DFT results

Crystal, System, Functional, Remark, Isotropic ⁷³Ge hyperfine coupling a [MHz], Axial ⁷³Ge hyperfine coupling b (A∥ = a + 2b) [MHz]
Ge (germanium), "In-vacancy complex, at the measured lattice, charge -2, spin 1/2, about C2h symmetry, nucleus: Ge with 4 Ge at 2.45 to 2.49 Å, 4.61 Å from the atom with the most spin, mean of 2 alike", HSE06, probably depends on the cell's size; sensitive to the k-mesh; the isotropic part lacks core polarization, 2.34, 0.18